Computed values

Formula & Case & Method & Remark & Surface stress component parallel to the 5.18 Å lattice vector (positive = tensile) [N/m] & Surface stress component perpendicular to the 5.18 Å axis (positive in tension) [N/m] & Magnitude of the surface shear stress along the 5.18 Å cell edge [N/m] \\
\hline
free-standing (1̄01) slab of monoclinic (P21/c) HfO₂ with 8 cation layers & per face and per 35 Å² cell: 2 O exchanged, each for 2 F & r2SCAN+rVV10 & not checked against measurements & -0.99 & -1.03 & 0.00 \\